Task: estimate the HSE06 result for Cd1 Pb1 Se1 Te1 [R3m].
Answer: calculated band gap Eg 0.46 eV